DFT results

[DFT (r2SCAN)] wurtzite GaN (P63mc), As on N's site next to As on N's site, charge +2, atom: Ga with 2 N at 1.85 Å, 2 As at 2.33 Å and 1 Ga at 2.70 Å, 2.3 Å from the defect: Bader charge of Ga (ground state) = 1.26 e, change in the Bader charge of Ga (from the perfect crystal) = -0.35 e